Compound; Space group; Case; Method; Remark; Result
Ba3TcO6; C2/m; -; DFT-PBEsol; -; electronic density of states near the Fermi level (within about 0.2 eV) 0.619 states/eV per atom
(11-20)-oriented HgZn2Se2Te surface; P3m1; film thickness 6.3 Å; DFT-HSE06; -; "average nearest-neighbor distance 2.484 Å; distance between the top and bottom atomic planes of the slab 4.726 Å; shortest nearest-neighbor distance 2.393 Å"
VMo3; -; (010) slab, slab thickness ca. 9 Å, Miller indices {110} referred to the underlying cubic lattice; optB88-vdW; doubtful; electronic density of states near the Fermi level (within about 0.2 eV) 0.762 states/eV per atom
Ti2Fe3As2; R3m; neutral Va_Ti (11-fold site), cell size N_atoms = 28; DFT-PBEsol; -; "average outward movement of the atoms coordinating the defect site -0.023 Å; maximum host-atom displacement 0.086 Å"
BaPdGeSi2; I4mm; neutral Pd_Si, cell size N_atoms = 45; r2SCAN+SOC; -; electronic density of states near the Fermi level (within about 0.4 eV) 0.337 states/eV per atom
ZrPd2In; -; (110) slab, around 7 angstroms thick, outermost indium swapped out for lead; DFT-PBEsol; doubtful; electronic density of states near the Fermi level (within about 0.2 eV) 0.602 states/eV per atom
PbCdI4; C2/m; atomically thin sheet, layer count 2; PET-OMat-S+D3(BJ) (machine-learned potential); -; cleavage energy Ecl 0.20 J m⁻²
(001)-oriented orthorhombic TlO4Cl surface; -; film thickness 7.5 Å; HSEsol+SOC; -; VBM depth below vacuum 8.50 eV
(10-11)-oriented Ti2Pd2Sn surface; R-3m; film thickness 3.7 Å; DFT-r2SCAN; -; "average nearest-neighbor distance 2.471 Å; distance between the top and bottom atomic planes of the slab 2.618 Å; shortest nearest-neighbor distance 2.385 Å"
TiSnS2Se2; Cm; -; DFT-r2SCAN; -; "a-axis length 12.88 Å; b-axis length 7.140 Å; c-axis lattice parameter 7.535 Å"
Ti3Zn2Ga; Cmmm; -; DFT (LDA); -; electronic density of states near the Fermi level (within about 0.2 eV) 0.936 states/eV per atom
NbOBrI2; C2; neutral Va_Br, cell size N_atoms = 30; HSE06+D3(BJ); -; "calculated widest DOS gap near the Fermi level EF 1.133 eV; calculated energy of the lowest unoccupied state relative to the highest occupied state 0.510 eV; total magnetic moment per cell 1 Bohr magnetons"
Hf2TiCu4Si4; C2/m; -; HISS; -; electronic density of states near the Fermi level (within about 0.4 eV) 0.304 states/eV per atom
CoSn4; I41/acd; -; DFT-r2SCAN; -; "a-axis length 6.157 Å; c-axis lattice parameter 23.73 Å; theoretical density 7.882 g/cm^3; average nearest-neighbor distance 2.663 Å; shortest nearest-neighbor distance 2.663 Å"
(001)-oriented MnCo5Ga6 surface; Immm; film thickness 6.0 Å; PBEsol+DMFT; -; calculated E_gap 0.00 eV
SrCaAuAg; F-43m; (110) surface, 10.5 Å film; rVV10; doubtful: it includes the strain energy of another functional's geometry; γ_surf 0.65 J m⁻²
(110)-oriented BiAlTe3 surface; P21/m; film thickness 11.1 Å; DFT (LDA); doubtful: it includes the strain energy of another functional's geometry; γ_surf 0.30 J m⁻²
TiSe3; P21/m; Te_Se (site 3 of 3), 1 out of 24; HSE06+D3(BJ); -; ΔE_sub 0.76 eV
CdZn2STe2; Imm2; -; PET-OMAD-S (machine-learned potential); -; lowest zone-center optical phonon frequency (negative if imaginary) 42.43 cm^-1
Ta2NbVS10; Pm; -; r2SCAN+D3(BJ); -; volume 26.9 Å³/atom
δ-Pd2Al3; P-3m1; Pb substituting for Al (11-fold site), 1 in 27; r2SCAN+SOC; doubtful: it includes the strain energy of another functional's geometry; ΔE_sub 1.74 eV
Ca2Pd3NiAs4; P-4m2; neutral Ni_As (site 2 of 3), cell size N_atoms = 30; DFT-PBEsol; -; electronic density of states near the Fermi level (within about 0.4 eV) 0.552 states/eV per atom
(100)-oriented YNi4Sb2 surface; P42/mnm; film thickness 3.7 Å; r2SCAN+rVV10; -; electronic density of states near the Fermi level (within about 0.2 eV) 1.291 states/eV per atom
ZnAs2; P21/c; Li_Zn (site 1 of 2), 1 out of 8; DFT-PBEsol; -; calculated energy of the lowest unoccupied state relative to the highest occupied state 0.000 eV
Mg2MnAu9; P4/mmm; -; PBEsol+DMFT; doubtful: differences from other cells or methods may come from unequal k-meshes, smearings or other settings; "largest long-lived d-shell local moment in the paramagnetic state 4.017 Bohr magnetons; max. instantaneous d moment 4.085 Bohr magnetons"
Cr2Pd3Pt5; Pm; -; DFT-PBEsol; not the ground state; net magnetic moment μ 0.44 μB per atom
TiRuRhAl; F-43m; -; DFT-PBEsol; -; "electronic density of states near the Fermi level (within about 0.2 eV) 0.069 states/eV per atom; G_VRH 128.0 GPa; VRH-averaged elastic modulus E 323.4 GPa; elastic stiffness c11 411.5 GPa; elastic stiffness c12 136.0 GPa; elastic stiffness c44 121.8 GPa"
(010)-oriented MgCd2O3 surface; Cc; film thickness 5.2 Å; DFT-PBEsol; -; γ_surf 1.07 J m⁻²
(11-20)-oriented ZrAgAl surface; P-6m2; film thickness 11.2 Å; DFT-HSE06; -; vacuum work function 4.29 eV
Rh3Cu3S8; R-3m; P substituting for S (next to 1 Cu and 3 Rh), 12.5% P; DFT-HSE06; -; electronic density of states near the Fermi level (within about 0.4 eV) 0.423 states/eV per atom
Mg2Sc6C; Fm-3m; -; DFT-r2SCAN; -; electronic density of states near the Fermi level (within about 0.4 eV) 0.977 states/eV per atom
MoIr7; Fm-3m; neutral Va_Ir (next to 10 Ir and 2 Mo), 32-atom host supercell, Ir-rich regime; DFT-HSE06; doubtful: it includes the strain energy of another functional's geometry; E_f 2.93 eV